Simulation summary

BaBi2Co2O8 in R-3 by r2SCAN+U -> rigidity modulus 24 GPa, Young's modulus 63 GPa